Calculated properties

An O atom (bonded to 2 In, 1 Ga and 1 Zn; 2.89 Å from the defect) at an O vacancy holding one H (charge +1; as H on metal; the missing O was bonded to 3 In; nearest metals In at 2.0 Å, In at 2.1 Å, In at 2.3 Å, Zn at 3.1 Å and In at 3.1 Å) in glassy InGaZnO4 was studied in r2SCAN meta-GGA (remark: such values missed their lab check; a learned potential made the glass), where its ¹⁷O NMR quadrupolar coupling parameter C_Q equals 2.12 MHz and its quadrupolar asymmetry parameter ηQ equals 0.51.